Simulation summary

compound; space group; theory; computed minimum vertical gap between the valence and conduction bands [eV]; computed energy gap including spin-orbit interaction [eV]
triclinic TlRe₆Se₈Cl₃; P1̄, #2; r2SCAN; 1.73; 1.61